Within HSE06, interstitial Ti in β-Si3N4 (P63/m) (net spin 1 μB at charge -1 and 0 μB at charge -2) (remark: one charge is never the lowest (negative U)) is found to have a mass-weighted atomic displacement between the relaxed -1 and -2 charge states of 2.12 amu^½ Å and a largest shift in atomic position between the relaxed -1 and -2 charge states of 0.19 Å.

A gallium–oxygen divacancy (Va_Ga–Va_O) in monoclinic IGZO (P2/m, #10) (ordered cations, at the O site with nearest neighbours 2 Ga + 2 Zn (d_avg = 1.99 Å), spin moment 1 μB in the 0 charge state and 0 μB in the -1 charge state) was studied in DD-r²SCAN, where its mass-weighted atomic displacement between the relaxed 0 and -1 charge states equals 3.53 amu^½ Å and its largest shift in atomic position between the relaxed 0 and -1 charge states equals 0.25 Å.

The complex formed by a Ti atom occupying a Si lattice site and a vacant C site (Ti_Si–Va_C) in 4H-silicon carbide (at the h site of C and the k site of Si, spin moment 1 μB in charge state -1 and 0 μB in charge state -2) was studied in r2SCAN, where its mass-weighted atomic displacement between the relaxed -1 and -2 charge states equals 1.08 amu^½ Å and its largest shift in atomic position between the relaxed -1 and -2 charge states equals 0.10 Å.

Within HSE06, an oxygen–silicon divacancy (Va_O–Va_Si) in α-quartz silica (net spin moment: 0 μB for charge 0, 1 μB for charge -1, metastable defect configuration for charge -1) is found to have a mass-weighted atomic displacement between the relaxed 0 and -1 charge states of 7.56 amu^½ Å and a largest shift in atomic position between the relaxed 0 and -1 charge states of 0.89 Å.

Within HISS, a S atom occupying an O lattice site (S_O) in m-hafnia (on O bonded to 3 Hf at 2.08 Å on average, magnetization 1 μB per cell at charge +3 and 0 μB per cell at charge +2) (remark: it has rearranged away from the named sites; one charge is never the lowest (negative U)) is found to have a mass-weighted atomic displacement between the relaxed +3 and +2 charge states of 5.08 amu^½ Å and a largest shift in atomic position between the relaxed +3 and +2 charge states of 0.46 Å.

Within DD-r²SCAN, interstitial W (Wᵢ) in wurtzite gallium nitride (net spin moment: 2 μB for charge +2, 1 μB for charge +1, metastable defect configuration for charge +2) is found to have a mass-weighted atomic displacement between the relaxed +2 and +1 charge states of 8.42 amu^½ Å and a largest shift in atomic position between the relaxed +2 and +1 charge states of 0.48 Å.

The complex formed by a substitutional Ga impurity and interstitial C (Ga_Si–Cᵢ) in diamond cubic silicon (Fd3̄m, #227) (net spin moment: 1 μB for charge 0, 0 μB for charge -1, metastable defect configuration for charge 0) was studied in r2SCAN, where its mass-weighted atomic displacement between the relaxed 0 and -1 charge states equals 0.95 amu^½ Å and its largest shift in atomic position between the relaxed 0 and -1 charge states equals 0.11 Å.

Within HSE06, an O vacancy near the interface of SiO2 on Si(001) (model 3) (2.7 Å into the amorphous SiO2 from interface 1, at a site bonded to 2 Si) (remark: one site in one model; a metastable level; not converged with the cell's size; this method missed its lab check; includes rebonding) is found to have a ΔQ between the relaxed geometries of charge states +2 and +1 of 5.1 amu^½ Å.

A vacant In site (Va_In) in bixbyite indium(III) oxide (on In bonded to 6 O at 2.19 Å on average, magnetization 2 μB per cell at charge +1 and 1 μB per cell at charge 0) was studied in HISS (remark: the same atoms are lower as another defect), where its mass-weighted atomic displacement between the relaxed +1 and 0 charge states equals 3.10 amu^½ Å and its largest shift in atomic position between the relaxed +1 and 0 charge states equals 0.17 Å.

Pt on Hf's site in HfZrO4 (Pc) (net spin 1 μB at charge -3 and 0 μB at charge -4) was studied in HISS (remark: it has rearranged away from the named sites; one charge is never the lowest (negative U)), where its mass-weighted atomic displacement between the relaxed -3 and -4 charge states equals 12.95 amu^½ Å and its largest shift in atomic position between the relaxed -3 and -4 charge states equals 0.84 Å.

Within HSE06, a vanadium atom occupying a Ga lattice site in cubic gallium arsenide (μ_tot(q = 0) = 2 μB, μ_tot(q = -1) = 3 μB) is found to have a mass-weighted atomic displacement between the relaxed 0 and -1 charge states of 2.75 amu^½ Å and a largest shift in atomic position between the relaxed 0 and -1 charge states of 0.19 Å.

A Ru atom occupying a Zr lattice site (Ru_Zr) in baddeleyite (zirconium dioxide) (μ_tot(q = -2) = 0 μB, μ_tot(q = -3) = 1 μB) was studied in DD-r²SCAN (remark: one charge is never the lowest (negative U)), where its mass-weighted atomic displacement between the relaxed -2 and -3 charge states equals 10.51 amu^½ Å and its largest shift in atomic position between the relaxed -2 and -3 charge states equals 0.98 Å.

An Os atom occupying an Al lattice site (Os_Al) in α-aluminum oxide (net spin moment: 1 μB for charge -4, 2 μB for charge -5, metastable defect configuration for charge -4) was studied in HSE06 (remark: one charge is never the lowest (negative U); the same atoms are lower as another defect; an unsure charge correction), where its mass-weighted atomic displacement between the relaxed -4 and -5 charge states equals 4.21 amu^½ Å and its largest shift in atomic position between the relaxed -4 and -5 charge states equals 0.26 Å.

An oxygen divacancy (Va_O–Va_O) in β-gallium(III) oxide (at O sites with 3 Ga neighbors (average 1.91 Å) and 3 Ga neighbors (average 1.87 Å), spin moment 1 μB in the +3 charge state and 0 μB in the +2 charge state, with the +3 charge state in a metastable structure) was studied in HSE06 (remark: one charge is never the lowest (negative U); the pair isn't bound at some charges), where its mass-weighted atomic displacement between the relaxed +3 and +2 charge states equals 4.54 amu^½ Å and its largest shift in atomic position between the relaxed +3 and +2 charge states equals 0.35 Å.

A Pd atom occupying a Si lattice site (Pd_Si) in zinc blende SiGe (ordered-alloy cell, N↑ − N↓ equivalent to 1 μB with defect charge -1 and 0 μB with defect charge -2) was studied in r2SCAN (remark: the spin is unsure; one charge would lose its carrier to a band), where its mass-weighted atomic displacement between the relaxed -1 and -2 charge states equals 3.11 amu^½ Å and its largest shift in atomic position between the relaxed -1 and -2 charge states equals 0.19 Å.